crystal; symmetry; case; theory; remark; direct multiphonon capture cross-section at 300 K (hole capture at charge -3) [cm²]
monoclinic HfO2; P21/c; interstitial nitrogen, net magnetization 1 μB (q = -2), 0 μB (q = -3); DD-r²SCAN + one-dimensional multiphonon theory with HSE06 coupling; "one charge is never the lowest (negative U); the same atoms are lower as another defect; the carrier changes its orbital on the way; the host also self-traps holes; from an extrapolated curve; other routes probably dominate; such values missed their lab check badly, and real capture can be far faster"; 5.6e-21